{"formula": "GaTeI", "sg": "P-1, No. 2", "xc": "DFT-LDA", "Γ-point frequency of the computational cell's topmost phonon branch [1/cm]": 251.7}